* lead ruthenium oxide PbRuO3 [P2_1/m]: PBEsol mean atomic volume 13.1 Å³ per atom
* Sc2Si4O11 [P-1], -1.6% uniaxial strain along [100]: r2SCAN+rVV10 calculated band gap E_g 4.66 eV
* K2VCl3F [Immm], spin-paired calculation: optB88-vdW near-Fermi-level density of states (DOS, window half-width ≈ 0.4 eV) 0.835 states/eV per atom, ΔE with respect to the FM-initialized state 1308 meV per V atom
* intermetallic W3Co3Al2 [R32]: HSE06 mean atomic volume 13.2 Å³ per atom
* Nb5Sb [Cmmm]: PET-OMat-S (machine-learned potential) formation energy from the elements -0.11 eV/atom
* thallous selenide [P-3m1]: PET-OMAD-S (machine-learned potential) elastic stiffness coefficient c44 18.15 GPa, Voigt-Reuss-Hill Poisson ratio ν_VRH 0.301, polycrystalline longitudinal sound velocity 1.931 km/s, S-wave velocity of the polycrystalline material 1.030 km/s, θ_D from elastic constants 109.2 K
* intermetallic Ni2AuCuIn8 [P422], strained +2.25% in shear between [001] and [110]: HSE06 calculated band gap E_g 0.00 eV
* Rh2CoRuAl4 [R-3m]: HSE06 formation energy from the elements -1.05 eV/atom
* wurtzite magnesium telluride, strained +1.8% in shear between [1-100] and [11-20]: PBEsol direction-averaged hole mass m_h (harmonic mean) 0.443 m₀, energy difference ΔE with respect to the unstrained lattice 0.365 meV atom⁻¹, shearing stress (τ) 0.195 GPa
* C12Br8N4S2 [C2/m]: rVV10 formation energy from the elements 0.29 eV/atom
* Pd3Sn [Fm-3m]: LDA near-Fermi-level density of states (DOS, window half-width ≈ 0.2 eV) 0.422 states/eV per atom, average electron speed at the Fermi level 8.265 10⁵ m/s
* CdGeIn2O5 [P3m1]: r2SCAN+rVV10 mean atomic volume 13.2 Å³ per atom
* C2H3N5O2 [P2_12_12_1]: HSE06+D3(BJ) calculated band gap E_g 4.91 eV
* L12 FePd3 [Pm-3m], pressurized to 5 GPa: PBEsol magnetic moment 1.07 μB/atom; vs experiment: FePd3 (Cu3Au type, Pm-3m) at ambient pressure: saturation moment per atom = 1.09 μB (0 K, ordered state)
* ordered Sb0.5P0.5As2Al2 [Imm2], pressurized to 6 GPa: PBEsol near-Fermi-level density of states (DOS, window half-width ≈ 0.2 eV) 0.307 states/eV per atom
* intermetallic Ti2V2Cu3 [P3m1]: PET-MAD-S 1.6 (machine-learned potential) formation energy from the elements 0.01 eV/atom